DFT results

At the r²SCAN level, Al2 V3 W3 (R32) shows a magnetic ordering (Curie) temperature of 36 K, a TMF of 41 K, a Weiss temperature of 41 K and a bandwidth of the spin-wave dispersion of 124 meV.
At the r2SCAN+U level, Cr1 F6 Mg2 (P4_2/mnm) shows a magnetic ordering (Curie) temperature of 1.3 K, a TMF of 1.9 K, a Weiss temperature of 1.9 K, a bandwidth of the spin-wave dispersion of 0.42 meV, a magnon stiffness of 0.78 meV Å² and an Aex of 0.01 pJ/m.
At the r²SCAN level, Ir1 Na5 O6 (C2/m) shows a magnetic ordering (Curie) temperature of 118 K, a TMF of 169 K, a Weiss temperature of 169 K and a bandwidth of the spin-wave dispersion of 80 meV.
At the r2SCAN+U+rVV10 level, Br4 Co1 Cu1 (I-4) shows a magnetic ordering (Curie) temperature of 21 K, a TMF of 29 K, a Weiss temperature of -21 K, a bandwidth of the spin-wave dispersion of 29 meV, a magnon stiffness of 40 meV Å² and an Aex of 0.19 pJ/m.
According to r2SCAN+U, Ba1 Cr2 Cu1 O8 (P-1) has a magnetic ordering (Curie) temperature of 1.7 K, a TMF of 4.3 K, a Weiss temperature of 4.3 K, a bandwidth of the spin-wave dispersion of 4.6 meV, a magnon stiffness of 2.3 meV Å² and an Aex of 0.01 pJ/m.
At the r²SCAN level, Ir1 Mn1 O6 Pt1 (P-31c) shows a magnetic ordering (Curie) temperature of 562 K, a TMF of 661 K, a Weiss temperature of 661 K and a bandwidth of the spin-wave dispersion of 133 meV.
At the r2SCAN+rVV10 level, C7H5FeNO5 (P2_1/c) shows a magnetic ordering (Curie) temperature of 35 K, a TMF of 69 K, a Weiss temperature of 69 K, a bandwidth of the spin-wave dispersion of 18 meV, a magnon stiffness of 29 meV Å² and an Aex of 0.25 pJ/m.
At the r2SCAN+U level, Cr1 F5 In2 (P-1) shows a magnetic ordering (Curie) temperature of 2.1 K, a TMF of 4.7 K, a Weiss temperature of 4.7 K, a bandwidth of the spin-wave dispersion of 1.4 meV, a magnon stiffness of 1.1 meV Å² and an Aex of 0.01 pJ/m.